Computed values

## orthorhombic NiCuZn2 [No. 47], (010)-plane biaxial strain: +1.2%
vdW-DF-cx results
lowest optical phonon at the zone centre (negative if imaginary): 146.7 cm⁻¹